Within PBEsol, neutral cobalt on the vanadium site (Co_{V}) (next to 1 Co and 13 V) in CoV₈ (I4/mmm) (27-atom cell) is found to have a density of electronic states g(E) within roughly 0.4 eV on either side of the Fermi level of 1.083 states/eV per atom.
Within r2SCAN, a neutral Ge vacancy (site 2 of 2) in PdCo7Si2Ge2 (Pm) (24-atom cell) is found to have a density of electronic states g(E) within roughly 0.4 eV on either side of the Fermi level of 0.578 states/eV per atom, a DOS spin polarization near EF of -41.41 %, a total spin moment ms of the cell of 16.26 Bohr magnetons and a maximum spin magnetic moment on a single atom of 1.782 Bohr magnetons.
Within r2SCAN, niobium-site tantalum (Ta_{Nb}) in Pd₂Pt₅Nb (I4/mmm) (1 in 5) is found to have a density of electronic states g(E) within roughly 0.4 eV on either side of the Fermi level of 0.808 states/eV per atom.
Al₇Ag (P4/mmm) was studied in HSE06 (remark: doubtful), where its density of electronic states g(E) within roughly 0.4 eV on either side of the Fermi level equals 0.309 states/eV per atom.
Within r2SCAN, copper-site zinc (Zn_{Cu}) (next to 4 As and 6 Cu) in Cu₄CaAs₂ (R3̄m) (1 in 16) is found to have a density of electronic states g(E) within roughly 0.4 eV on either side of the Fermi level of 0.181 states/eV per atom.
Within HISS, In₅N₂As₃ (Cm) is found to have a density of electronic states g(E) within roughly 0.4 eV on either side of the Fermi level of 0.018 states/eV per atom.
Within PBEsol, V₃C (Pmmn) is found to have a density of electronic states g(E) within roughly 0.4 eV on either side of the Fermi level of 0.638 states/eV per atom.
Scandium-site bismuth (Bi_{Sc}) (6-fold site) in Sc₇CBr₁₂ (R3) (7.14% Bi) was studied in HISS (remark: doubtful: a missing or small moment may come from starting with too little spin, or none), where its density of electronic states g(E) within roughly 0.4 eV on either side of the Fermi level equals 0.126 states/eV per atom.
Cu₄Ag₈La (C2/m) was studied in rMS-RPBEl, where its density of electronic states g(E) within roughly 0.4 eV on either side of the Fermi level equals 0.353 states/eV per atom.
NiTiHf₂ (P4/mmm) was studied in r2SCAN, where its density of electronic states g(E) within roughly 0.4 eV on either side of the Fermi level equals 1.056 states/eV per atom.
Selenium-site chlorine (Cl_{Se}) in Cu₃MoSe₄ (P4̄3m) (1 in 16) was studied in HSEsol, where its density of electronic states g(E) within roughly 0.4 eV on either side of the Fermi level equals 0.537 states/eV per atom.
Within rev-vdW-DF2, tantalum-site titanium (Ti_{Ta}) in RuNb₂Ta₂ (I4/mmm) (1 in 10) is found to have a density of electronic states g(E) within roughly 0.4 eV on either side of the Fermi level of 0.671 states/eV per atom.
Within PBEsol, phosphorus-site tellurium (Te_{P}) in CuPS (Pnma) (1 in 8) is found to have a density of electronic states g(E) within roughly 0.4 eV on either side of the Fermi level of 0.175 states/eV per atom.
Within LDA, Pd₆SrSb₄ (P6̄m2) is found to have a density of electronic states g(E) within roughly 0.4 eV on either side of the Fermi level of 0.480 states/eV per atom.
Neutral vanadium on the niobium site in VNbGe₂Sb₂ (P4mm) (24-atom cell) was studied in HISS+SOC, where its density of electronic states g(E) within roughly 0.4 eV on either side of the Fermi level equals 0.165 states/eV per atom.
Gold-site cadmium (Cd_{Au}) in AgAuZr₂ (I4/mmm) (1 in 8) was studied in PBEsol, where its density of electronic states g(E) within roughly 0.4 eV on either side of the Fermi level equals 0.915 states/eV per atom.
Within PBEsol, neutral interstitial tin (Snᵢ) in Sn₂In₂AuSb (R3̄m) (24-atom cell) (remark: doubtful: the cells may differ in a second way, such as a distortion that only some of them made, so their differences needn't come from the stated change) is found to have a density of electronic states g(E) within roughly 0.4 eV on either side of the Fermi level of 0.434 states/eV per atom.
Nitrogen-site oxygen (O_{N}) in In₂Zr₆N (Fm3̄m) (1 in 4) was studied in r2SCAN+D3(BJ)-ATM, where its density of electronic states g(E) within roughly 0.4 eV on either side of the Fermi level equals 0.894 states/eV per atom.
Within AM05, hafnium-site vanadium in TaHfB₄ (P6/mmm) (1 in 4) is found to have a density of electronic states g(E) within roughly 0.4 eV on either side of the Fermi level of 0.303 states/eV per atom, a total spin moment ms of the cell of 0.008 Bohr magnetons and a maximum spin magnetic moment on a single atom of 0.005 Bohr magnetons.
BaSbP₂ (C2/m) was studied in WC, where its density of electronic states g(E) within roughly 0.4 eV on either side of the Fermi level equals 0.138 states/eV per atom.
C substituting for Ge (site 2 of 6) in Sn3Ge6Si (Cm) (1 in 18) was studied in r2SCAN, where its density of electronic states g(E) within roughly 0.4 eV on either side of the Fermi level equals 0.058 states/eV per atom.
Zr2TiPt9 (P-3m1) was studied in vdW-DF2, where its density of electronic states g(E) within roughly 0.4 eV on either side of the Fermi level equals 0.505 states/eV per atom.
Neutral tellurium on the hafnium site (Te_{Hf}) (11-fold site) in PtHf₆Te₂ (P31m) (27-atom cell) was studied in PBEsol, where its density of electronic states g(E) within roughly 0.4 eV on either side of the Fermi level equals 0.644 states/eV per atom.
Within SCAN+rVV10, Pd₂Co₆Fe (C2/m) is found to have a density of electronic states g(E) within roughly 0.4 eV on either side of the Fermi level of 0.767 states/eV per atom, a DOS spin polarization near EF of -65.78 % and a maximum spin magnetic moment on a single atom of 3.071 Bohr magnetons.